Simulation summary

Cu3InSn3Bi [Pmm2], at 4.5 GPa / r2SCAN meta-GGA / density of states within about 0.2 eV of the Fermi level: 0.318 states/eV per atom
CoPt6Sn [P4/mmm], +1% biaxial strain in the (001) plane / GGA-PBEsol / density of states within about 0.2 eV of the Fermi level: 1.143 states/eV per atom / spin polarisation near the Fermi level: -37.06 % / largest spin moment on one atom: 2.176 μB / orbital moment of the most magnetic element: 0.052 μB / energy relative to the unstrained cell: 2.278 meV/atom / mean in-plane stress, positive in tension: 2.340 GPa
Ta3Ni4 [I4/mmm, #139] / TM / density of states within about 0.2 eV of the Fermi level: 0.503 states/eV per atom
TiPtIn [P63/mmc] / HSE06 hybrid DFT / density of states within about 0.2 eV of the Fermi level: 0.361 states/eV per atom
Ti2Te [P63/mmc, #194] / LDA (VWN) / density of states within about 0.2 eV of the Fermi level: 0.735 states/eV per atom
InB2 [P6/mmm] / GGA-PBEsol / density of states within about 0.2 eV of the Fermi level: 0.272 states/eV per atom / mean Fermi velocity: 12.80 10⁵ m/s
IrCo2GeSi2 [Amm2, #38] / DFT-LDA / density of states within about 0.2 eV of the Fermi level: 0.666 states/eV per atom / largest spin moment on one atom: 0.000 μB / spin polarisation near the Fermi level: -6.88 %
Mg4CuPdGe2 [P-6m2, #187], +2% [1-100] uniaxial strain, lateral dimensions fixed / r2SCAN meta-GGA / density of states within about 0.2 eV of the Fermi level: 0.331 states/eV per atom / energy relative to the unstrained cell: 2.386 meV/atom / uniaxial stress, positive in tension: 2.331 GPa